## ZrTa3Zn2 (#42)
DFT (r2SCAN) results
near-Fermi-level density of states (DOS, window half-width ≈ 0.2 eV): 0.767 states/eV per atom
intraband plasma frequency ωp (isotropic average): 3.529 eV
direction-averaged resistivity scaling figure of merit (ρ0λ): 12.73 10⁻¹⁶ Ω m²

## SrY3Zn2 (#123), lattice fixed to that of SrCa3Zn2
hybrid DFT (HSE06) results
near-Fermi-level density of states (DOS, window half-width ≈ 0.2 eV): 0.995 states/eV per atom

## V3SnN (#221)
DFT (r2SCAN) results
near-Fermi-level density of states (DOS, window half-width ≈ 0.2 eV): 0.965 states/eV per atom
intraband plasma frequency ωp (isotropic average): 3.452 eV
direction-averaged resistivity scaling figure of merit (ρ0λ): 11.97 10⁻¹⁶ Ω m²

## Rh
r2SCAN+SOC results
near-Fermi-level density of states (DOS, window half-width ≈ 0.2 eV): 1.254 states/eV per atom

## L12 Pt3In, +0.8% isotropic strain within the (111) plane
DFT (r2SCAN) results
near-Fermi-level density of states (DOS, window half-width ≈ 0.2 eV): 0.721 states/eV per atom
⟨vF⟩: 4.180 10⁵ m/s
elastic strain energy: 2.046 meV/atom
average in-plane stress (tensile positive): 2.500 GPa

## SnSiGe2 (R3m), +3% biaxial strain in the (0001) plane, other dimensions held
GAM results
near-Fermi-level density of states (DOS, window half-width ≈ 0.2 eV): 0.070 states/eV per atom
elastic strain energy: 17.09 meV/atom
average in-plane stress (tensile positive): 3.448 GPa

## Mo2Al3 (#12)
r2SCAN+SOC results
near-Fermi-level density of states (DOS, window half-width ≈ 0.2 eV): 0.612 states/eV per atom

## D0a TiCu3, uniaxial strain ∥ [100]: -0.5%
DFT-PBEsol results
near-Fermi-level density of states (DOS, window half-width ≈ 0.2 eV): 0.647 states/eV per atom
elastic strain energy: 0.226 meV/atom
uniaxial stress (+ tensile, − compressive): -1.258 GPa

## WPd4 (#166)
DFT-PBEsol results
near-Fermi-level density of states (DOS, window half-width ≈ 0.2 eV): 1.203 states/eV per atom

## TiSn2Se6 (#12)
rVV10 results
near-Fermi-level density of states (DOS, window half-width ≈ 0.2 eV): 0.357 states/eV per atom
G_VRH: 15.68 GPa
Hill-averaged Young's modulus: 41.19 GPa
Poisson's ratio from the Hill-averaged bulk and shear moduli: 0.313

## V4RhAu3 (I4/mmm), on the lattice of Ta4RhAu3
hybrid DFT (HSE06) results
remark: doubtful: the cells may be in different spin or electronic states, so their differences needn't come from the stated change
near-Fermi-level density of states (DOS, window half-width ≈ 0.2 eV): 0.357 states/eV per atom

## Pt4GeSi (P4/mmm)
r2SCAN+SOC results
near-Fermi-level density of states (DOS, window half-width ≈ 0.2 eV): 0.270 states/eV per atom

## CuTi2As3 (#115)
DFT (r2SCAN) results
near-Fermi-level density of states (DOS, window half-width ≈ 0.2 eV): 0.499 states/eV per atom

## V2C (P-31m)
DFT-PBEsol results
near-Fermi-level density of states (DOS, window half-width ≈ 0.2 eV): 0.537 states/eV per atom
G_VRH: 138.5 GPa
Hill-averaged Young's modulus: 353.9 GPa
C11: 450.9 GPa
C12: 189.2 GPa
C13: 162.5 GPa

## CaYGe2 (Amm2)
BEEF-vdW results
near-Fermi-level density of states (DOS, window half-width ≈ 0.2 eV): 0.581 states/eV per atom
⟨vF⟩: 3.619 10⁵ m/s

## Nb4B2SnTe (#187), +2.4% strain along [11-20], no Poisson relaxation
hybrid DFT (HSE06) results
near-Fermi-level density of states (DOS, window half-width ≈ 0.2 eV): 0.342 states/eV per atom
elastic strain energy: 7.608 meV/atom
uniaxial stress (+ tensile, − compressive): 5.875 GPa

## NbPt2Al (#123)
WC results
near-Fermi-level density of states (DOS, window half-width ≈ 0.2 eV): 0.642 states/eV per atom
⟨vF⟩: 4.172 10⁵ m/s

## Ru2CuAl3 (Cmmm)
DFT-PBEsol results
near-Fermi-level density of states (DOS, window half-width ≈ 0.2 eV): 0.317 states/eV per atom
G_VRH: 103.6 GPa
Hill-averaged Young's modulus: 262.6 GPa
Poisson's ratio from the Hill-averaged bulk and shear moduli: 0.268
polycrystalline P-wave velocity: 6.662 km/s
speed of sound (shear waves, polycrystal): 3.752 km/s

## Ti3AuZn2 (#99)
DFT (r2SCAN) results
near-Fermi-level density of states (DOS, window half-width ≈ 0.2 eV): 0.552 states/eV per atom
G_VRH: 46.96 GPa
Hill-averaged Young's modulus: 126.0 GPa
C11: 156.8 GPa
C12: 120.4 GPa
C13: 124.5 GPa

## ZrTiSe2Te2 (P3m1)
DFT (LDA) results
near-Fermi-level density of states (DOS, window half-width ≈ 0.2 eV): 0.349 states/eV per atom

## La2RuPd (#123)
DFT (LDA) results
near-Fermi-level density of states (DOS, window half-width ≈ 0.2 eV): 0.347 states/eV per atom

## Ti3Mo2 (I4/mmm)
DFT (r2SCAN) results
near-Fermi-level density of states (DOS, window half-width ≈ 0.2 eV): 1.490 states/eV per atom
intraband plasma frequency ωp (isotropic average): 5.487 eV
basal-plane Drude plasma energy ħω_p: 5.675 eV
intraband plasma frequency ωp (E ∥ c): 5.090 eV
direction-averaged resistivity scaling figure of merit (ρ0λ): 6.030 10⁻¹⁶ Ω m²
basal-plane ρλ: 5.315 10⁻¹⁶ Ω m²

## MgZr2Al (I4/mmm)
DFT-PBEsol results
near-Fermi-level density of states (DOS, window half-width ≈ 0.2 eV): 0.916 states/eV per atom
⟨vF⟩: 3.757 10⁵ m/s
G_VRH: 38.53 GPa
Hill-averaged Young's modulus: 101.0 GPa
C11: 134.9 GPa
C12: 63.36 GPa

## AlB2-type ZrB2 (P6/mmm), +3% shear strain between [0001] and [1-100]
DFT-PBEsol results
near-Fermi-level density of states (DOS, window half-width ≈ 0.2 eV): 0.108 states/eV per atom
intraband plasma frequency ωp (isotropic average): 4.464 eV
direction-averaged resistivity scaling figure of merit (ρ0λ): 22.70 10⁻¹⁶ Ω m²
elastic strain energy: 7.475 meV/atom
tangential stress: 7.949 GPa

## AlGeSb (#166), lattice fixed to that of GaGeSb
DFT (r2SCAN) results
near-Fermi-level density of states (DOS, window half-width ≈ 0.2 eV): 0.060 states/eV per atom

## NiPd4Al5 (P4/mmm)
LAK results
near-Fermi-level density of states (DOS, window half-width ≈ 0.2 eV): 0.317 states/eV per atom

## Zr4CdGa (#97), uniaxial strain ∥ [110]: -2%
DFT (r2SCAN) results
near-Fermi-level density of states (DOS, window half-width ≈ 0.2 eV): 1.152 states/eV per atom
elastic strain energy: 2.270 meV/atom
uniaxial stress (+ tensile, − compressive): -1.383 GPa

## CrB4 (Immm), +0.8% biaxial strain in the (001) plane
vdW-DF3-opt1 results
near-Fermi-level density of states (DOS, window half-width ≈ 0.2 eV): 0.121 states/eV per atom
elastic strain energy: 1.853 meV/atom
average in-plane stress (tensile positive): 4.970 GPa

## Cd3Ga2 (P-3m1)
DFT (LDA) results
near-Fermi-level density of states (DOS, window half-width ≈ 0.2 eV): 0.320 states/eV per atom
C11: 64.32 GPa
C12: 58.50 GPa
C13: 45.10 GPa
C33: 74.99 GPa
C44: 0.96 GPa

## TiRhAs (#189)
DFT (r2SCAN) results
near-Fermi-level density of states (DOS, window half-width ≈ 0.2 eV): 0.542 states/eV per atom

## WNiB (#63)
DFT (r2SCAN) results
near-Fermi-level density of states (DOS, window half-width ≈ 0.2 eV): 0.476 states/eV per atom
intraband plasma frequency ωp (isotropic average): 5.094 eV
direction-averaged resistivity scaling figure of merit (ρ0λ): 9.778 10⁻¹⁶ Ω m²

## BaSm2O3 (#164)
r2SCAN-L results
near-Fermi-level density of states (DOS, window half-width ≈ 0.2 eV): 1.345 states/eV per atom
spin polarization near EF: 88.48 %
largest local magnetic moment (spin contribution): 5.381 Bohr magnetons